DFT results

Crystal & System & Method & Remark & Isotropic ¹⁷O hyperfine coupling [MHz] & Principal ¹⁷O hyperfine value (smallest in size) [MHz] & Principal ¹⁷O hyperfine value (middle in size) [MHz] & Principal ¹⁷O hyperfine value (largest in size) [MHz] \\
\hline
amorphous-phase InGaZnO$_4$ & O atom (neighbours Ga at 1.87 Å (which has 4 O), In at 2.12 Å (4 O), In at 2.13 Å (5 O); 2.5 Å from the defect) at an O vacancy (charge +1; the missing O was bonded to 3 In and 1 Zn; nearest metals In at 1.8 Å, Zn at 1.9 Å, In at 2.5 Å, In at 2.6 Å and Ga at 3.5 Å) & r²SCAN & not checked against measurements; a learned potential made the glass; this form is never the stable one in HSE06 & -50.2 & -37.1 & -37.8 & -75.9 \\
a-In-Ga-O (cation ratio In:Ga = 1:1) & O atom (neighbours Ga at 1.84 Å (which has 4 O), Ga at 1.87 Å (4 O), In at 2.16 Å (5 O); 2.34 Å from the defect) at interstitial H (charge 0; as H on metal; nearest metals Ga at 1.9 Å, Ga at 2.5 Å, In at 2.7 Å, Ga at 2.7 Å and In at 2.7 Å) & r²SCAN & a learned potential made the glass; this form is never the stable one in HSE06 & -30.8 & -19.5 & -19.5 & -53.3 \\
a-Ga-Zn-O (cation ratio Ga:Zn = 5:1) & O atom (neighbours Ga at 1.84 Å (which has 4 O), Ga at 1.87 Å (2 O), Ga at 1.89 Å (4 O); 2.82 Å from the defect) at an O vacancy holding one H (charge 0; as H on metal; the missing O was bonded to 3 Ga; nearest metals Ga at 1.6 Å, Ga at 1.8 Å, Ga at 2.3 Å, Ga at 3.4 Å and Ga at 3.5 Å) & HSE06 on r²SCAN geometries & not checked against measurements; a learned potential made the glass; this form is never the stable one in HSE06 & -48.8 & -42.1 & -42.3 & -61.9 \\
non-crystalline In–Ga–Zn oxide with [In]:[Ga]:[Zn] = 1:3:2 & O atom (neighbours Ga at 1.87 Å (which has 4 O), Zn at 1.99 Å (5 O), In at 2.13 Å (4 O); 5.29 Å from the defect) at an O vacancy (charge +1; the missing O was bonded to 2 Ga and 1 Zn; nearest metals Zn at 2.0 Å, Ga at 2.3 Å, Ga at 2.4 Å, Ga at 3.0 Å and In at 3.4 Å) & r²SCAN & not checked against measurements; a learned potential made the glass; this form is never the stable one in HSE06 & -98.0 & -80.0 & -81.0 & -134 \\
amorphous Ga-Zn oxide (Ga:Zn = 1:1) & O atom (neighbours Ga at 1.81 Å (which has 3 O), Zn at 1.88 Å (4 O), Zn at 1.93 Å (5 O); 2.7 Å from the defect) at an O vacancy holding one H (charge 0; as H on metal; the missing O was bonded to 2 Ga and 1 Zn; nearest metals Zn at 1.8 Å, Ga at 1.9 Å, Zn at 2.5 Å, Ga at 2.8 Å and Ga at 3.3 Å) & LAK on r²SCAN geometries & not checked against measurements; a learned potential made the glass; this form is never the stable one in HSE06 & -49.9 & -38.9 & -39.2 & -71.5 \\
a-Ga-Zn-O (cation ratio Ga:Zn = 2:1) & O atom (neighbours Ga at 1.84 Å (which has 4 O), Ga at 1.87 Å (4 O), Ga at 2.13 Å (4 O); 4.8 Å from the defect) at an O vacancy holding one H (charge 0; as H on metal; the missing O was bonded to 3 Ga; nearest metals Ga at 1.5 Å, Ga at 2.0 Å, Ga at 2.7 Å, Zn at 2.8 Å and Zn at 3.4 Å) & LAK on r²SCAN geometries & not checked against measurements; a learned potential made the glass; this form is never the stable one in HSE06 & -155 & -144 & -144 & -179 \\
amorphous In-Zn oxide (In:Zn = 1:1) & O atom (neighbours Zn at 1.93 Å (which has 5 O), Zn at 1.94 Å (4 O), In at 2.17 Å (5 O), In at 2.30 Å (4 O); 3.43 Å from the defect) at an O vacancy (charge +1; the missing O was bonded to 2 In and 1 Zn; nearest metals In at 2.0 Å, Zn at 2.1 Å, In at 2.3 Å, In at 3.1 Å and Zn at 3.8 Å) & LAK on r²SCAN geometries & not checked against measurements; a learned potential made the glass; it may ionize in a larger cell; this form is never the stable one in HSE06 & -53.5 & -44.9 & -45.1 & -70.4 \\
amorphous In-Ga-Zn oxide (In:Ga:Zn = 3:1:1) & O atom (neighbours Zn at 1.95 Å (which has 4 O), In at 2.14 Å (5 O), In at 2.17 Å (5 O), In at 2.33 Å (6 O); 2.84 Å from the defect) at an O vacancy (charge +1; the missing O was bonded to 3 In and 1 Zn; nearest metals In at 2.1 Å, In at 2.3 Å, Zn at 2.6 Å, In at 2.7 Å and Zn at 2.9 Å) & r²SCAN & not checked against measurements; a learned potential made the glass; it may ionize in a larger cell; this form is never the stable one in HSE06 & -107 & -98.0 & -99.0 & -122 \\